DFT results

a HfSiO₄(100)/Gd₃BiO₃(001) stack was studied in r²SCAN+rVV10, where its work of separation equals 0.745 J/m2, its shortest nearest-neighbour distance across the interface equals 2.36 Å and its potential step due to the interface dipole equals 0.983 eV.
a KTaO₃(110)/SrTiO₃(110) stack, lattice match 2 was studied in r²SCAN+rVV10, where its work of separation equals 3.08 J/m2, its shortest nearest-neighbour distance across the interface equals 1.97 Å and its potential step due to the interface dipole equals -0.0422 eV.
Within r²SCAN+rVV10, a Pd₂Ge(101̄0)/Sc₂C(011̄1) stack, lattice match 3 is found to have a work of separation of 3.16 J/m2, a shortest nearest-neighbour distance across the interface of 2.15 Å and a contact potential difference Φ(Pd₂Ge) − Φ(Sc₂C) of 1.54 eV.
a CaZn₂P₂(0001)/rhombohedral Al₂O₃(0001) stack was studied in r²SCAN+rVV10, where its work of separation equals 1.13 J/m2, its shortest nearest-neighbour distance across the interface equals 2.03 Å and its potential step due to the interface dipole equals 0.316 eV.
Within r²SCAN+rVV10, a Ti₅Te₄(100)/Nb₅Te₄(100) stack, lattice match 3 is found to have a work of separation of 1.57 J/m2, a shortest nearest-neighbour distance across the interface of 2.71 Å and a contact potential difference Φ(Ti₅Te₄) − Φ(Nb₅Te₄) of -0.375 eV.
a LiZnN(110)/BiScO₃(010) stack, lattice match 2 was studied in r²SCAN+rVV10, where its work of separation equals 1.80 J/m2 and its shortest nearest-neighbour distance across the interface equals 1.79 Å.
a HfRu(110)/ε-GaSe(0001) stack was studied in r²SCAN+rVV10 (remark: this method failed a lab check: work of separation), where its work of separation equals 1.08 J/m2.
Within r²SCAN+rVV10, P42/mnm TiO2(110) on I4/mmm Sr4P2O(110) is found to have a work of separation of 0.902 J/m2, a shortest nearest-neighbour distance across the interface of 2.49 Å and a potential step due to the interface dipole of 2.79 eV.
Within r²SCAN+rVV10, an AlTi₄N₃(0001)/Sb₂Te₂Se(0001) stack, lattice match 2 (remark: this method failed a lab check: work of separation) is found to have a work of separation of 2.51 J/m2.
Within r²SCAN+rVV10, a FeF₂(101)/TiO₂(100) [P4₂/mnm] stack is found to have a work of separation of 1.71 J/m2, a shortest nearest-neighbour distance across the interface of 1.94 Å and a potential step due to the interface dipole of -1.22 eV.
Within r²SCAN+rVV10, a RbLaSe₂(0001)/InSe(0001) [P6₃/mmc] stack is found to have a work of separation of 0.162 J/m2, a shortest nearest-neighbour distance across the interface of 3.35 Å and a potential step due to the interface dipole of -1.62 eV.
Within r²SCAN+rVV10, a Bi₂S₃(100)/LaOF(100) stack is found to have a work of separation of 0.584 J/m2, a shortest nearest-neighbour distance across the interface of 2.31 Å and a potential step due to the interface dipole of 1.33 eV.
a Si₂CN₄(100)/PbSe(110) stack was studied in r²SCAN+rVV10, where its work of separation equals 0.585 J/m2, its shortest nearest-neighbour distance across the interface equals 2.29 Å and its potential step due to the interface dipole equals 1.14 eV.
a MgTe(101̄0)/SrMg₂As₂(0001) stack was studied in r²SCAN+rVV10, where its work of separation equals 0.818 J/m2, its shortest nearest-neighbour distance across the interface equals 2.66 Å and its potential step due to the interface dipole equals 1.16 eV.
Within r²SCAN+rVV10, a hexagonal C(0001)/PtCoO₂(0001) stack is found to have a work of separation of 1.40 J/m2, a shortest nearest-neighbour distance across the interface of 2.19 Å and a contact potential difference Φ(C) − Φ(PtCoO₂) of -1.01 eV.
Within r²SCAN+rVV10, P4/mmm NbRu(101) on P-4m2 AlInP2(100) [zincblende (110)] (remark: this method failed a lab check: work of separation) is found to have a work of separation of 2.69 J/m2.
Within r²SCAN+rVV10, an AgGaS₂(101)/AgAlS₂(101) stack is found to have a work of separation of 1.35 J/m2, a shortest nearest-neighbour distance across the interface of 2.25 Å and a potential step due to the interface dipole of -0.395 eV.
Within r²SCAN+rVV10, P63/mmc Ru2B3(10-10) on C2/m Sr2Ru3O10(100) is found to have a work of separation of 3.09 J/m2, a shortest nearest-neighbour distance across the interface of 1.29 Å and a contact potential difference Φ(Ru₂B₃) − Φ(Sr₂Ru₃O₁₀) of 0.927 eV.
a cubic BN(100)/orthorhombic BiVO₄(010) stack was studied in r²SCAN+rVV10, where its work of separation equals 3.24 J/m2, its shortest nearest-neighbour distance across the interface equals 1.50 Å and its potential step due to the interface dipole equals 3.62 eV.
an AgTcO₄(101)/Li₂ZrF₆(101̄0) stack was studied in r²SCAN+rVV10, where its work of separation equals 0.406 J/m2, its shortest nearest-neighbour distance across the interface equals 2.00 Å and its potential step due to the interface dipole equals 0.334 eV.
a VN(100)/NiSi(111) stack was studied in r²SCAN+rVV10, where its work of separation equals 2.13 J/m2, its shortest nearest-neighbour distance across the interface equals 1.84 Å and its contact potential difference Φ(VN) − Φ(NiSi) equals -0.767 eV.
Within r²SCAN+rVV10, Fm-3m Au(111) on I41/amd ThSiO4(110) (remark: this method failed a lab check: work of separation) is found to have a work of separation of 0.652 J/m2.
a Ba₂ZrO₄(001)/hexagonal MoTe₂(0001) stack was studied in r²SCAN+rVV10, where its work of separation equals 0.396 J/m2, its shortest nearest-neighbour distance across the interface equals 3.66 Å and its potential step due to the interface dipole equals -0.771 eV.
a TaIrTe₄(001)/HfN(100) stack was studied in r²SCAN+rVV10, where its work of separation equals 1.25 J/m2, its shortest nearest-neighbour distance across the interface equals 2.88 Å and its contact potential difference Φ(TaIrTe₄) − Φ(HfN) equals 2.29 eV.